DFT results

Sr2LaIr6Si6 [Fmmm]; PET-OMAD-S (machine-learned potential); bulk elastic modulus: 130 GPa
tetragonal Sr₄Zn₄BiAs₃F₄ [I4mm, tetragonal]; SevenNet-0 (machine-learned potential); bulk elastic modulus: 48 GPa
tetragonal Sc₅SiTe₄ [I4/m, tetragonal]; PET-OMat-S (machine-learned potential); bulk elastic modulus: 59 GPa
trigonal CrSeBr [P3m1, trigonal]; r2SCAN+rVV10; bulk elastic modulus: 32 GPa
orthorhombic K₄Ag₂SbBi [Amm2, orthorhombic]; GGA-PBEsol; bulk elastic modulus: 18 GPa
ScMg2Cu2 [P-1]; r²SCAN (remark: doubtful: a reported test of magnetic order or of stability may not show what is said of it); bulk elastic modulus: 68 GPa
tetragonal Nb₅Mo₄Al intermetallic [P4/mmm, tetragonal]; PET-OMat-S (machine-learned potential); bulk elastic modulus: 188 GPa
monoclinic strontium tin selenide Sr₅SnSe₆ [C2/m, monoclinic]; GGA-PBEsol; bulk elastic modulus: 47 GPa
GaNbO4 [Pnc2]; GGA-PBEsol; bulk elastic modulus: 190 GPa
La2In2Zn2TeSe5 [Pm]; MACE-MPA-0 (machine-learned potential); bulk elastic modulus: 19 GPa
hexagonal Mg₂NiAl₃ intermetallic [P6₃/mmc, hexagonal]; GGA-PBEsol; bulk elastic modulus: 86 GPa
MoW3Pt8 [C2/m]; PET-OMAD-S (machine-learned potential); bulk elastic modulus: 296 GPa
monoclinic Zn₇S₅Te₂ [Cm, monoclinic]; GGA-PBEsol; bulk elastic modulus: 67 GPa
orthorhombic YAsS [Pnma, orthorhombic]; PET-MAD-S 1.6 (machine-learned potential); bulk elastic modulus: 85 GPa
LiAl4InS4Se4 [P-42m]; PET-OMAD-S (machine-learned potential); bulk elastic modulus: 34 GPa
orthorhombic Ti₆V₆MnCu₂ intermetallic [Fmmm, orthorhombic]; PET-OMat-S (machine-learned potential); bulk elastic modulus: 138 GPa
hexagonal Sr₂Zn₂HgAl intermetallic [P6̄m2, hexagonal]; PET-MAD-S 1.6 (machine-learned potential); bulk elastic modulus: 35 GPa
orthorhombic thallium indium iodide Tl₄InI₅ [Immm, orthorhombic]; GGA-PBEsol; bulk elastic modulus: 18 GPa
Cd4AlGa3Bi4Te4 [R3m]; SevenNet-0 (machine-learned potential); bulk elastic modulus: 33 GPa
HfZrIr6B [F-43m]; MACE-MPA-0 (machine-learned potential); bulk elastic modulus: 292 GPa
CoAl6Ge2 [P-62m]; PET-OMat-S (machine-learned potential); bulk elastic modulus: 77 GPa
tetragonal rhodium zinc silicide Rh₅Zn₄Si [P4/mmm, tetragonal]; GGA-PBEsol; bulk elastic modulus: 209 GPa
Co4FeNi3 [P-6m2]; SevenNet-l3i5 (machine-learned potential); bulk elastic modulus: 188 GPa
monoclinic barium aluminum oxide BaAl₂O₄ [C2, monoclinic]; SevenNet-0+D3(BJ) (machine-learned potential) (remark: doubtful: the cell is unstable against strain in DFT); bulk elastic modulus: 87 GPa